Calculated properties

PET-OMat-S (machine-learned potential) gives Mg5ZnO6 [P-3m1] (+2.25% biaxial strain in the (0001) plane, other dimensions held) a strain energy of 11.37 meV atom⁻¹ and an average in-plane stress (tensile positive) of 7.918 GPa.
mBEEF gives LuScAu2O6 [P2/m] (+4.5% biaxial strain in the (100) plane) a strain energy of 49.92 meV atom⁻¹ and an average in-plane stress (tensile positive) of 13.26 GPa.